Q: What does r2SCAN+rVV10 give for Cl on S's site near the interface of amorphous HfO2 on monolayer MoS2 (1.3 Å into the monolayer MoS2 from interface 1) (remark: one site in one model; a metastable level in HSE06; includes a wider rearrangement of the stack; the same calculation in HSE06 missed its lab check)?
A: The E$_t$ − E$_V$ (0/-1, ML MoS$_2$) is 1.54 eV.

Task: estimate the HISS result for near-interface V_S, amorphous Al$_2$O$_3$ on 1L MoS$_2$ (depth 1.5 Å in the MoS$_2$ monolayer from interface 2, 3 Mo neighbours) (remark: one site in one model; a nearby site is lower; a lower state of another sort isn't counted; a broken-symmetry spin state; the same calculation in HSE06 missed its lab check).
Answer: E$_t$ − E$_V$ (0/-1, ML MoS$_2$) 1.19 eV and E$_t$ − E$_V$ (-1/-2, ML MoS$_2$) 2.02 eV

Task: estimate the HISS result for near-interface V_S, amorphous SiO$_2$ on 1L MoS$_2$ (within 1L MoS$_2$, 1.5 Å away from interface no. 1) (remark: one site in one model; a nearby site is lower; a lower state of another sort isn't counted; includes a wider rearrangement of the stack; a broken-symmetry spin state; the same calculation in HSE06 missed its lab check).
Answer: E$_t$ − E$_V$ (-1/-2, ML MoS$_2$) 2.09 eV